With r2SCAN meta-GGA, we obtain for IrGa (C2/m) a resistivity–mean free path product along the worst axis of 36.6 ×10⁻¹⁶ Ω m².
With r2SCAN meta-GGA, we obtain for elemental ruthenium (R-3m) a spectral reflectance R(λ) at 450 nm of 75 %, a spectral reflectance R(λ) at 550 nm of 74 %, a spectral reflectance R(λ) at 633 nm of 72 % and a spectral reflectance R(λ) at 650 nm of 72 %.
With r2SCAN+rVV10, we obtain for BaZrAs2 (R3m) an imaginary part of the interband dielectric function at 0.5 eV of 2.9, an imaginary part of the interband dielectric function at 0.75 eV of 5.8, an imaginary part of the interband dielectric function at 1 eV of 15, an imaginary part of the interband dielectric function at 1.25 eV of 18, an imaginary part of the interband dielectric function at 1.5 eV of 16 and an imaginary part of the interband dielectric function at 2 eV of 8.3.
Calculations on CdZrWO6 (P42nm) with r2SCAN meta-GGA yield a ΔH_f of -2.5 eV atom⁻¹.
With r2SCAN meta-GGA, we obtain for AgSbOSe (P21) a mean net atomic charge of Ag from Bader analysis of 0.30 e, a mean net atomic charge of Sb from Bader analysis of 1.66 e, a mean net atomic charge of O from Bader analysis of -1.28 e and a mean net atomic charge of Se from Bader analysis of -0.69 e.
Calculations on FrSeO2F (P21/m) with r2SCAN shifted to the HSE06 gap yield a refractive index extrapolated to infinite wavelength of 1.63, a clamped-ion dielectric permittivity ε(∞) of 2.66, an optical constant n at 589 nm of 1.65, an optical birefringence (λ → ∞) of 0.144, a birefringence at 589 nm of 0.156 and an Abbe number V_d of 41.
With HSE06 hybrid DFT, we obtain for Rb2AuSbS4 (Pbcm) a calculated lowest direct bandgap of 2.48 eV, a calculated energy gap including spin-orbit interaction of 2.37 eV and a calculated E_g^dir (with SOC) of 2.45 eV.
With r2SCAN+rVV10, we obtain for La4As2TeSe (P2/m) an arsenic 4p band centre (filled states only, Fermi level at zero) of -2.59 eV, a per-atom electron population of the occupied Te(5s) states of 1.6, a tellurium 5s band centre (filled states only, Fermi level at zero) of -12.05 eV, a per-atom electron population of the occupied Te(5p) states of 4.4, a tellurium 5p band centre (filled states only, Fermi level at zero) of -3.79 eV and a per-atom electron population of the occupied Se(4p) states of 4.6.